{"formula": "Cl on O's site in amorphous In-Ga-Zn oxide (In:Ga:Zn = 1:3:2)", "xc": "HISS", "remark": "a learned potential made the glass; not checked against measurements; a lower hop is often missed; one hop doesn't show how mobile it is", "standard deviation over sites of the lowest single-hop barrier (charge +1, Cl moves to another place) [eV]": 0.80}
{"formula": "hexagonal La2O3", "sg": "P-3m1", "case": "V_La-Hf_La, -3 charge state, S = 1/2, symmetry close to C1", "xc": "DD-PBE0 on HSE06 geometries", "remark": "not fully relaxed; probably depends on the cell's size", "net spin on all the Hf atoms [electrons]": 0.01, "net spin on all the La atoms [electrons]": 0.51, "net spin on all the O atoms [electrons]": 0.48}
{"formula": "monoclinic HfO2", "sg": "P21/c", "case": "La on Hf's site next to interstitial Cu, charge -1, spin 1/2, about C1 symmetry, nucleus: O with 4 Hf at 2.10 to 2.26 Å, 2.88 Å from the atom with the most spin", "xc": "HSE06", "remark": "this charge is never the stable one", "isotropic ¹⁷O hyperfine coupling a [MHz]": -16.0, "axial ¹⁷O hyperfine coupling b (A∥ = a + 2b) [MHz]": -7.65, "quadrupole coupling eQVzz/h of ¹⁷O [MHz]": -0.65, "field-gradient asymmetry η": 0.14, "net spin on the atom (in its Voronoi cell) [electrons]": 0.068, "net s spin on the atom (in its PAW sphere) [electrons]": 0.002}
{"formula": "Si(100)-(2×1), with one H on each dimer atom", "case": "etch step (*Si)2(*SiH)Si• + Cl2(g) → (*Si)2(*SiH)SiCl + Cl(g) (the dangling bond taking Cl from Cl2), 1.18 nm² cell", "xc": "HSE06-D3(BJ)//r2SCAN+rVV10", "remark": "not checked against measurements; without the halogen atom's spin-orbit coupling", "adsorption energy before reaction (negative if bound) [eV]": -0.32}
{"formula": "amorphous InGaZnO4 of low density (4.75 g/cm³)", "case": "In atom (neighbours O at 2.05, 2.12 and 2.15 Å; nearest metal Zn at 3.04 Å; 3.51 Å from the defect) with the most spin in its sphere at an O vacancy holding one H (charge 0; as H on metal; the missing O was bonded to 1 Ga and 2 Zn; nearest metals Ga at 1.7 Å, Zn at 2.8 Å, Zn at 2.8 Å, In at 3.0 Å and In at 3.6 Å)", "xc": "HSE06 on r2SCAN geometries", "remark": "not checked against measurements; a learned potential made the glass; this method's Ga and In couplings were 30 to 70% too small in two measured radicals; the isotropic part lacks core polarization; this form is never the stable one in HSE06", "isotropic ¹¹⁵In hyperfine coupling [MHz]": 7035, "principal ¹¹⁵In hyperfine value (smallest in size) [MHz]": 6920, "principal ¹¹⁵In hyperfine value (middle in size) [MHz]": 6925, "principal ¹¹⁵In hyperfine value (largest in size) [MHz]": 7261}
{"formula": "Si4O5N2 on Si(001)", "case": "N atom (bonded to 3 Si at 1.71 to 1.73 Å; 3.4 Å from the defect's centre; 1.9 Å into the amorphous Si4O5N2 from the interface) at an N dangling bond (backed by two Si) with added F (charge 0; 5.0 Å into the amorphous Si4O5N2 from the interface) in a stack", "xc": "HSE06 ΔSCF", "remark": "atoms' shifts narrowly missed their lab check; one small model of the interface", "core-level N 1s binding-energy shift (relative to the same atom without the defect) [eV]": 0.21}
{"formula": "(0001)-oriented β-Si3N4 with surface concentrations of 6.0 × 10¹⁴ OH/cm² and 6.0 × 10¹⁴ NH/cm²", "case": "Ti atom (in C8H25N4Ti; bonded to 4 N, and to O of the surface) of reacted Ti(NMe2)4 (turned into C8H25N4Ti (with H from the slab, on O)), at a coverage of 0.67/nm²", "xc": "HSE06 ΔSCF on r2SCAN+rVV10 geometries", "remark": "not checked against measurements; the surface is metastable, as it has a lower form; other products may be lower; less sure for a transition metal in a compound", "core-level Ti 2p3/2 binding-energy shift (relative to Ti bonded to 4 N in gaseous Ti(NMe2)4) [eV]": 0.67}
{"formula": "amorphous oxide of In and Zn in the atomic ratio 1:1", "case": "In atom (neighbours O at 2.06, 2.07, 2.16, 2.23 and 2.31 Å; nearest metal Zn at 3.20 Å; 3.67 Å from the defect) at an O vacancy (charge +2; the missing O was bonded to 2 In and 2 Zn; nearest metals Zn at 2.1 Å, Zn at 2.2 Å, In at 2.3 Å, In at 2.8 Å and In at 3.3 Å)", "xc": "HSE06 ΔSCF on r2SCAN geometries", "remark": "not checked against measurements; a learned potential made the glass; without the cell's charged background, about 0.2 eV higher per unit of positive charge", "core-level In 3d binding-energy shift (relative to its element's mean in the defect-free film) [eV]": 0.66}
{"formula": "SiH3Cl* scission to SiH2Cl* + H* on Si-terminated IrSi (011) (axis convention b < a < c) precovered by 8.9 Cl nm⁻²", "case": "surface cell area 1.57 nm²", "xc": "RPBE//rev-vdW-DF2", "remark": "the saddle has no imaginary mode on a rigid slab; any barrier to entering the layer is left out; DFT didn't follow the whole path", "energy of the transition state relative to the gas-phase reactant [eV]": 1.77}
{"formula": "theta-Al2O3", "case": "V_O-Cl_O, lowest-energy state along the hop path", "xc": "PBEsol", "remark": "a rival form or path lies close; not checked against measurements", "lowest principal value of the elastic dipole (positive if it expands the crystal) (charge +1, Fermi level at the valence band top) [eV]": 3.9, "middle principal value of the elastic dipole (positive if it expands the crystal) (charge +1, Fermi level at the valence band top) [eV]": 5.7, "highest principal value of the elastic dipole (positive if it expands the crystal) (charge +1, Fermi level at the valence band top) [eV]": 13.9}
{"formula": "In vacancy near the pseudomorphic In0.5Ga0.5As/InP(001) interface", "case": "0.8 Å into the InP from interface 1, at a site bonded to 2 As + 2 P, Fermi level at the VBM of In0.5Ga0.5As, against tetragonal In", "xc": "HSE06", "remark": "one site in one model; a hybrid's energy for a metal is a doubtful reference; not checked against measurements", "formation energy (charge -2) [eV]": 4.49, "formation energy (charge -3) [eV]": 5.10}
{"formula": "solid Pd(C11H5F6N2)(hfac) (C11H5F6N2 has SMILES FC(F)(F)c1cc(C(F)(F)F)c(-c2ccccn2)[n-]1)", "case": "crystalline molecular solid, P-1 symmetry, primitive-cell Z = 8", "xc": "r2SCAN+rVV10//rev-vdW-DF2", "remark": "the same calculation in rev-vdW-DF2 missed its lab check on differences between like compounds", "static sublimation energy (no vibrations) [kJ/mol]": 165.8, "sublimation enthalpy at 298 K (estimated as the static energy minus 2RT) [kJ/mol]": 160.9}
{"formula": "bixbyite Y2O3 exposing an adsorbate-free (111) plane", "case": "surface O atom (bonded to 3 Y, and to Mo of the adsorbate; 0.4 Å above the adsorbate-free surface's top heavy atom) beside reacted MoF6 (split into F5Mo (on O and Y) and F (on Y)), at a coverage of 0.52/nm²", "xc": "HSE06 ΔSCF on r2SCAN+rVV10 geometries", "remark": "its lab check passed, but had no case like this; other products may be lower; less sure, as electrons probably drifted into a level that the hole pulls down", "core-level O 1s binding energy (from the vacuum level of the adsorbate-free surface, calibrated to one measured line) [eV]": 536.76, "core-level O 1s binding-energy shift (relative to the substrate's own line) [eV]": 3.01}
{"formula": "N2H4 adsorbed on bare GaN(10-10)", "case": "coverage 1.01 per nm², intact", "xc": "HSE06-D3//r2SCAN+rVV10", "remark": "not checked against measurements", "adsorption energy (negative if bound) [eV]": -2.07}
{"formula": "GaSb (F-43m) with Te on 1.56% of the Sb sites (2.7×10²⁰ cm⁻³)", "case": "periodic array of neutral dopants, at the undoped r2SCAN+rVV10 lattice, no spin-orbit coupling", "xc": "r2SCAN", "remark": "the same calculation in HSE06 missed its lab check", "calculated change in the band gap (undoped host with as many electrons in jellium) [eV]": 0.000}
{"formula": "[Ga(C6H8N3O2)(H2O)3]²⁺ dissolved in water", "case": "octahedral, singlet, ligand bound by 1 amine N, 1 carboxyl O and 1 ring N, protonated at ring N; ligand, in any protonation state: L-histidinate", "xc": "ωB97M-V/SMD//B3LYP-D4 with no outer waters", "intrinsic atomic orbital charge on Ga [e]": 1.31, "intrinsic atomic orbital charge on the L-histidinate ligand [e]": -0.03, "mean intrinsic atomic orbital charge per water ligand [e]": 0.24, "intrinsic atomic orbital charge on the most positive H [e]": 0.454}
{"formula": "HfSiO4", "sg": "I4_1/amd", "case": "Mn_Hf center, spin state with total moment 5 μB for defect charge +2 and 4 μB for defect charge +1", "xc": "r2SCAN", "remark": "the spin is unsure; one charge would lose its carrier to a band; such energies were too low in their lab check", "vertical emission energy if radiative (electron capture at charge +2) [eV]": 5.29, "vertical photoionization energy (hole release from charge +2) [eV]": 0.70}
{"formula": "molybdenum (100) (clean starting surface, added chlorine coverage 2.5 nm⁻²)", "case": "recoil ejection of Cl from the surface, outermost Cl atom with 2 Cl-Mo bonds to the surface, recoil along the outward surface normal, 0.79 nm² cell, 0 K", "xc": "r2SCAN", "remark": "this method missed its lab check on differences between elements' cohesive energies", "frozen-atom removal energy (to take neutral Cl far away with every atom frozen) [eV]": 4.70}
{"formula": "CaF2", "sg": "Fm-3m", "case": "P on F's site", "xc": "r2SCAN", "Bader charge of the P atom (defect charge +1) [e]": 0.08}
{"formula": "amorphous In-Zn oxide (In:Zn = 1:2)", "case": "O atom (bonded to 2 In and 2 Zn; to 2 In and 1 Zn without the defect; 3.38 Å from the defect) at an O vacancy (charge +2; the missing O was bonded to 2 In and 2 Zn; nearest metals In at 2.4 Å, In at 2.4 Å, Zn at 2.5 Å, Zn at 2.5 Å and Zn at 2.8 Å)", "xc": "HSE06 on r2SCAN geometries", "remark": "such values missed their lab check; a learned potential made the glass; includes a lasting rearrangement of the glass", "quadrupole coupling C_Q of ¹⁷O [MHz]": 2.25}
{"formula": "the reaction CH2C* → CH2* + C* on Al/Cu-terminated η2-CuAl(001) (axes b < c < a)", "xc": "rev-vdW-DF2", "C-C distance in the transition state (breaking bond) [Å]": 2.24, "magnitude of the transition state's imaginary frequency (rigid slab) [cm-1]": 422, "net Bader charge on the adsorbate in the transition state [e]": -2.75, "zero-point correction to the forward barrier [eV]": -0.10}
{"formula": "cleavage of the Si–C bond of Si(OSiH3)2(OH)–CH3, a molecular model of a low-κ organosilicate dielectric, by a pair of HF molecules in water", "case": "3 extra explicit H2O, [preassociated etchant] = 1 M, associative mechanism", "xc": "PBE0-D3(BJ)/SMD//B3LYP-D4", "remark": "this method missed its lab check", "Gibbs energy barrier at 25 °C (largest rise from the reactants or any minimum reached first) [kJ/mol]": 173.8, "log10 of the Eyring rate per bond in s⁻¹ (25 °C, 1 mol/L of preassociated etchant)": -17.7}
{"formula": "clean GaSb(110)", "case": "etch step SF4(g) → F (on 1 Ga) + SF3 (on 1 Sb) (SF4 breaking its S-F bond), 1.58 nm² surface cell", "xc": "HSE06-D3(BJ)//r2SCAN+rVV10", "remark": "its k-points omit Γ, so the gap may be too wide", "calculated gap of the thin slab with its surface states (before the step) [eV]": 1.67, "highest occupied level of the slab (before the step, relative to vacuum) [eV]": -5.24, "lowest unoccupied level of the slab (before the step, relative to vacuum) [eV]": -3.57, "calculated gap of the thin slab with its surface states (with the products adsorbed) [eV]": 1.56}
{"formula": "non-crystalline In–Ga–Zn oxide with [In]:[Ga]:[Zn] = 1:2:1", "case": "O atom (bonded to 1 In and 2 Ga; 2.45 Å from the defect) at an O vacancy (charge 0; the missing O was bonded to 1 In and 2 Ga; nearest metals Ga at 1.6 Å, In at 1.9 Å, Ga at 2.4 Å, Zn at 2.8 Å and In at 3.6 Å)", "xc": "r2SCAN", "remark": "such values missed their lab check; a learned potential made the glass", "quadrupole coupling C_Q of ¹⁷O [MHz]": 6.46, "field-gradient asymmetry η": 0.49}
{"formula": "ordered Mg0.5Zn0.5Se", "sg": "P-4m2", "case": "Ar_i center, atomically ordered alloy, each species in equilibrium with its pure elemental phase", "xc": "r2SCAN+rVV10 with HSE06 band edges", "remark": "a lower state may be missing; not checked against measurements", "formation energy with Fermi level in mid gap [eV]": 2.95, "most stable charge with Fermi level in mid gap [e]": 0.00}
{"formula": "α-AlF3(11-20)", "case": "reaction Al(NMe2)3* → Al vacancy + Al(NMe2)3(g) at a top Al atom (originally bonded to 5 F), 1.39 nm² surface cell", "xc": "r2SCAN+rVV10", "remark": "not checked against measurements; a state may be metastable", "desorption energy of the etch product [eV]": 3.50}
{"formula": "W2C", "sg": "P-31m", "case": "Nb_W center", "xc": "r2SCAN", "remark": "not checked against measurements", "solution energy (against bulk Nb and bulk W) [eV]": -1.13}
{"formula": "diffusion of the Al self-interstitial along the coincidence interface of RuAl(110) with N-terminated TiN(111)", "case": "matched at 13:21 surface cells, rotated by 11.3°, TiN strained by 1.7% and -1.2%", "xc": "PBEsol", "remark": "the same calculation in r2SCAN missed its lab check; an idealized interface; the defect's lowest form includes an antisite, and might come apart", "segregation energy from the same defect in bulk RuAl (negative if bound) [eV]": -3.05}
{"formula": "diamond-cubic Ge", "case": "P_Ge-Bi_Ge, spin state with total moment 0 μB for defect charge +2 and 1 μB for defect charge +1", "xc": "r2SCAN", "remark": "one charge is never the lowest (negative U); the pair isn't bound at some charges; such barriers missed their lab check, and real ones can be far lower", "classical capture barrier from the configuration-coordinate curves (hole capture at charge +1) [eV]": 0.00}
{"formula": "zincblende BN", "case": "Mg_B center, charge +1, spin 1, about C3v symmetry, nucleus: B with 4 N at 1.56 to 1.57 Å, 2.77 Å from the atom with the most spin, mean of 3 alike", "xc": "r2SCAN on HSE06 geometries", "remark": "probably depends on the cell's size; in a test radical the isotropic part was over 25% off the all-electron value", "isotropic ¹¹B hyperfine coupling a [MHz]": -2.65, "axial ¹¹B hyperfine coupling b (A∥ = a + 2b) [MHz]": 0.20}
{"formula": "pristine GaP(110) surface", "case": "etch step PF3(g) → F (on 1 Ga) + PF2 (on 1 P) (PF3 breaking its P-F bond), 1.25 nm² surface cell", "xc": "r2SCAN+rVV10", "remark": "not checked against measurements", "activation barrier (from the adsorbed state) [eV]": 0.59, "transition-state energy (relative to the separated reactants) [eV]": 0.02, "reverse barrier [eV]": 0.40, "overall barrier (largest rise from any state to a later one) [eV]": 0.59}
{"formula": "NiAl", "sg": "Pm-3m", "case": "La migration by the vacancy mechanism, on Al's site, paired with a vacancy of Al", "xc": "PBEsol on r2SCAN geometries", "remark": "not checked against measurements; the host rearranges differently round the pair and the lone vacancy", "solute-vacancy binding energy (positive if they attract) [eV]": 1.69}